DFT results

| compound | symmetry | case | theory | result | experiment |
|---|---|---|---|---|---|
| Zr6TeS17 | Pm | - | r2SCAN+rVV10 | volumetric mass density 3.91 g/cm^3; cohesive energy 5.15 eV/atom | - |
| B5ThY | P21/c, monoclinic | - | r²SCAN | α_V/3 at 300 K (r2SCAN, full QHA) 6.0 ppm/K; absolute ratio of negative- to positive-Grüneisen mode contributions to thermal expansion at 300 K, calculated with r²SCAN 0.00 %; r2SCAN thermal pressure coefficient between 300 and 1000 K 3.08 MPa/K | - |
| K2Mo2O12ReW | R-3m, rhombohedral | - | r²SCAN | volumetric mass density 6.07 g/cm^3; signed distance to the hull of all other phases (positive above) 28 meV/atom; cohesive energy 5.60 eV/atom; density of states at the Fermi energy 0.13 per eV per atom | - |
| Ni2B | Fm-3m | - | r²SCAN | formation energy -0.25 eV/atom | Ni2B (tetragonal, I4/mcm): formation enthalpy -63.8 kJ/mol (298 K) |
| C2Hf3MgN2 | R-3m, rhombohedral | - | r²SCAN | volume per atom 11.9 Å³/atom | - |
| NO3Y3 | R-3m, rhombohedral | - | HSE | formation energy -3.04 eV/atom | - |
| Zr2TiS3Cl3 | P2/c | - | r2SCAN+rVV10 | formation energy -1.94 eV/atom | - |
| Ge4SeTe3 | R3m, rhombohedral | temperature: 900, bands: hse06, carriers: electrons, doping: 19 | phonons at Γ and the response to a field (r2SCAN+rVV10) | static permittivity entered in the AMSET transport calculation 82.0; effective polar optical phonon energy 20 meV | - |
| Cs2TlP7 | Cc | - | r2SCAN+rVV10 | formation energy -0.37 eV/atom | - |
| NaO6Pt3 | Cmmm, orthorhombic | - | r²SCAN | bulk modulus K 188 GPa | - |
| alpha-PbO | P4/nmm | - | r2SCAN+rVV10 | electron effective mass for density of states calculations 0.53 m_0; hole DOS mass 4.23 m_0; smallest splitting between the lowest and next conduction bands near the conduction band minimum 0.00 eV; lightest principal electron mass 0.31 m_0; heaviest principal electron mass 0.41 m_0; splitting between the spin-up and spin-down conduction band minima 0.00 eV | - |
| Mn2TaV | Fm-3m, cubic | (110) surface, spin polarization neglected | r²SCAN | WF 4.75 eV | - |
| In2O6SnTa2 | Cmcm, orthorhombic | - | r2SCAN+rVV10 | width of the transparency window above the lowest plasmon 0.45 eV; width of the photon-energy interval showing hyperbolic behaviour 2.95 eV; chroma C* 4; CIE L* 83; colour coordinate a* -1; CIELAB b* 4 | - |
| LuPt2Sb2Sc | P-4m2, tetragonal | - | r²SCAN | volumetric mass density 10.69 g/cm^3; signed distance to the hull of all other phases (positive above) 4 meV/atom; cohesive energy 5.44 eV/atom | - |
| Au4Mg3Ta2W3 | P4/mmm, tetragonal | - | r²SCAN | volume per atom 17.2 Å³/atom | - |
| RbUSbO6 | P41 | - | r²SCAN | shear elastic modulus 58 GPa; modulus of elasticity 141 GPa | - |
| Ba3O10Zn7 | Cmc21, orthorhombic | - | r²SCAN | e_33,max 2.91 C m⁻²; highest longitudinal piezoelectric charge constant 101.8 pC/N; g_33,max 233.0 mV m/N; largest shear piezoelectric strain constant 107.4 pC/N; hydrostatic charge constant (d_h) 49.4 pC/N; maximum electromechanical coupling coefficient k_t² 46.8 % | - |
| Cu2Ga8La | I4/mmm, tetragonal | - | r²SCAN | signed spin polarisation of the current (majority +, minority −) 0.00 %; minimum plasma energy ħω_p over all directions 4.05 eV; maximum plasma frequency over all directions 5.48 eV; resistivity scaling figure of merit ρ_0 × λ 17.3 10⁻¹⁶ Ω m²; ρλ along the best axis 15.4 10⁻¹⁶ Ω m²; resistivity scaling figure of merit ρ_0 × λ (worst axis) 23.4 10⁻¹⁶ Ω m² | - |
| CCr2PrSi2 | P4/mmm, tetragonal | spin polarization neglected | r²SCAN | volumetric mass density 6.09 g/cm^3; density of states at the Fermi energy 0.655 per eV per atom | - |
| cinnabar HgTe | P3121 | (11-20) surface | r2SCAN+rVV10 | surface energy σ 0.35 J/m^2 | - |
| Na3W2O7 | Cmc21 | - | r2SCAN+rVV10 | bulk modulus K 114 GPa | - |
| Be2Si | Fm-3m, cubic | (111) surface | r²SCAN | WF 4.13 eV | - |
| HfIn7O12 | R-3, rhombohedral | - | r²SCAN | net magnetic moment μ 0.00 Bohr magnetons per atom | - |
| β-V2O5 | P21/m | - | DD-r2SCANH | DD-r2SCANH minimum direct gap minus fundamental gap 0.32 eV | - |
| B6CuSi | Cmce, orthorhombic | - | HSE | net magnetic moment μ 0.00 Bohr magnetons per atom | - |
| ISbSr2 | R-3m, rhombohedral | - | HSE | calculated E_g^dir 2.01 eV | - |
| AgO2Sc | R-3m, rhombohedral | - | r²SCAN | formation energy -2.38 eV/atom | - |
| CSbV2 | P63/mmc, hexagonal | - | r²SCAN | net magnetic moment μ 0.00 Bohr magnetons per atom | - |
| Zn2SiS2 | Pmn21 | - | r²SCAN | volumetric mass density 3.76 g/cm^3; signed distance to the hull of all other phases (positive above) 30 meV/atom; cohesive energy 3.46 eV/atom | - |
| ScSbO3 | R-3 | temperature: 300 | r2SCAN+rVV10 | isotopically pure average lattice thermal conductivity at 300 K (r2SCAN, BTE) 15.20 W/m·K; 4-phonon to total scattering rate ratio for heat-carrying modes (phonon BTE, r2SCAN, 300 K) 3.4 %; Λ_50 at 300 K (phonon BTE, r2SCAN) 107.4 nm | - |
| orthorhombic perovskite sodium trifluoromanganate | - | - | r2SCAN+U, an upper bound | stabilisation energy of the polar phase relative to the non-polar reference 0.0 meV/atom; polarization switching barrier 0.0 meV/atom | - |
| Ge5As4P25 | P-1 | gap: HSE06, wavelength: 589, thickness: 500 | r2SCAN+rVV10 with independent particles and HSE06's gap | difference in optical absorption threshold between polarizations 1.22 eV; linear absorption coefficient at a wavelength of 589 nm 8.62 per μm; photovoltaic efficiency limit for an absorber thickness of 500 nm 24.6 %; high-frequency dielectric constant ε_∞ in the independent-particle approximation 11.12 | - |